Formula  Symmetry  Theory  Result
CaY4S7  Cm  r²SCAN  calcium phonon band centre 196 cm-1; yttrium phonon band centre 141 cm-1; sulfur phonon band centre 226 cm-1
beta-tellurium monoiodide  -  r2SCAN+rVV10  tellurium phonon band centre 98 cm-1; iodine phonon band centre 69 cm-1
SnO2 (tin dioxide)  Pbcn  r²SCAN  tin phonon band centre 214 cm-1; oxygen phonon band centre 472 cm-1
Sr3Ge2P4  P2_1/c  r2SCAN+rVV10  strontium phonon band centre 114 cm-1; germanium phonon band centre 186 cm-1; phosphorus phonon band centre 245 cm-1
Ba2Sr2P2O  I4/mmm  r2SCAN+rVV10  barium phonon band centre 75 cm-1; strontium phonon band centre 126 cm-1; phosphorus phonon band centre 175 cm-1; oxygen phonon band centre 315 cm-1
CrSnO4  C2/m  r2SCAN+U  phonon band center 399 cm-1; Debye temperature θD from the average phonon frequency 765 K; largest gap in the phonon spectrum 0 cm-1; ZPVE 74.2 meV atom⁻¹; constant-volume specific heat (Cv, 298 K) 0.464 kJ/(kg K)
In2AlMoO6  R3  r2SCAN+U  indium phonon band centre 172 cm-1; aluminum phonon band centre 387 cm-1; molybdenum phonon band centre 236 cm-1; oxygen phonon band centre 456 cm-1
Gd4Zr3O12  P-1  r²SCAN  gadolinium phonon band centre 142 cm-1; zirconium phonon band centre 224 cm-1; oxygen phonon band centre 413 cm-1
double perovskite NaHoNiWO6  -  r2SCAN+U  sodium phonon band centre 198 cm-1; holmium phonon band centre 136 cm-1; nickel phonon band centre 221 cm-1; tungsten phonon band centre 200 cm-1; oxygen phonon band centre 454 cm-1
ZnNiFe4O8  R3m  r2SCAN+U  zinc phonon band centre 192 cm-1; nickel phonon band centre 232 cm-1; iron phonon band centre 252 cm-1; oxygen phonon band centre 446 cm-1
La2GaAlO6  C2/m  r²SCAN  lanthanum phonon band centre 133 cm-1; gallium phonon band centre 249 cm-1; aluminum phonon band centre 420 cm-1; oxygen phonon band centre 416 cm-1
BiCrNbO6  Cmm2  r2SCAN+U  phonon band center 351 cm-1; Debye temperature θD from the average phonon frequency 674 K; largest gap in the phonon spectrum 13 cm-1; ZPVE 65.3 meV atom⁻¹; constant-volume specific heat (Cv, 298 K) 0.385 kJ/(kg K)
L10 iron palladium  P4/mmm  r²SCAN  iron phonon band centre 175 cm-1; palladium phonon band centre 151 cm-1
CaZnF4  I41/a  r²SCAN  calcium phonon band centre 233 cm-1; zinc phonon band centre 182 cm-1; fluorine phonon band centre 280 cm-1
spinel Cu2GeO4  I4_1/amd  r²SCAN  copper phonon band centre 214 cm-1; germanium phonon band centre 288 cm-1; oxygen phonon band centre 464 cm-1
BaCr2(P2O7)2  P-1  r2SCAN+U  barium phonon band centre 90 cm-1; chromium phonon band centre 324 cm-1; phosphorus phonon band centre 647 cm-1; oxygen phonon band centre 534 cm-1
Y4N2S3  C2/m  r²SCAN  yttrium phonon band centre 172 cm-1; nitrogen phonon band centre 473 cm-1; sulfur phonon band centre 228 cm-1
NdHo3S6  P2_1/m  r²SCAN  neodymium phonon band centre 110 cm-1; holmium phonon band centre 107 cm-1; sulfur phonon band centre 236 cm-1
Ca2RhTiO6  P2_1/c  r²SCAN  phonon band center 334 cm-1; Debye temperature θD from the average phonon frequency 641 K; largest gap in the phonon spectrum 162 cm-1; ZPVE 62.2 meV atom⁻¹; constant-volume specific heat (Cv, 298 K) 0.605 kJ/(kg K)
Ra2MgCl6  P21/c  r2SCAN+rVV10  radium phonon band centre 56 cm-1; magnesium phonon band centre 270 cm-1; chlorine phonon band centre 157 cm-1
K6CoSe4  P6_3mc  r2SCAN+rVV10  potassium phonon band centre 115 cm-1; cobalt phonon band centre 158 cm-1; selenium phonon band centre 110 cm-1
Ca7IrN6  Ibam  r²SCAN  calcium phonon band centre 215 cm-1; iridium phonon band centre 138 cm-1; nitrogen phonon band centre 396 cm-1
CaCo2Si2  I4/mmm  r²SCAN  calcium phonon band centre 205 cm-1; cobalt phonon band centre 235 cm-1; silicon phonon band centre 331 cm-1
Sr6YRh(BO3)6  R-3  r²SCAN  strontium phonon band centre 137 cm-1; yttrium phonon band centre 184 cm-1; rhodium phonon band centre 249 cm-1; boron phonon band centre 897 cm-1; oxygen phonon band centre 476 cm-1
YRhTe  F-43m  r²SCAN  yttrium phonon band centre 159 cm-1; rhodium phonon band centre 121 cm-1; tellurium phonon band centre 127 cm-1
U2ZrS5  Pnma  r²SCAN  phonon band center 190 cm-1; Debye temperature θD from the average phonon frequency 365 K; largest gap in the phonon spectrum 9 cm-1; ZPVE 35.4 meV atom⁻¹; constant-volume specific heat (Cv, 298 K) 0.253 kJ/(kg K)
cubic Mg3B7O13Br boracite  -  r²SCAN  magnesium phonon band centre 279 cm-1; boron phonon band centre 859 cm-1; oxygen phonon band centre 614 cm-1; bromine phonon band centre 88 cm-1
Mo3Zn2N  P4_132  r²SCAN  molybdenum phonon band centre 172 cm-1; zinc phonon band centre 180 cm-1; nitrogen phonon band centre 524 cm-1
BaAg2TiS4  I222  r²SCAN  silver phonon band centre 71 cm-1; barium phonon band centre 75 cm-1; titanium phonon band centre 267 cm-1; sulfur phonon band centre 219 cm-1
CaB6 (calcium hexaboride)  Pm-3m  r²SCAN  calcium phonon band centre 127 cm-1; boron phonon band centre 704 cm-1
Ca2CuO2F2  I4/mmm  r²SCAN  phonon band center 279 cm-1; Debye temperature θD from the average phonon frequency 535 K; largest gap in the phonon spectrum 0 cm-1; ZPVE 51.9 meV atom⁻¹; constant-volume specific heat (Cv, 298 K) 0.693 kJ/(kg K)
BaO (barium oxide)  P6_3/mmc  r2SCAN+rVV10  barium phonon band centre 101 cm-1; oxygen phonon band centre 255 cm-1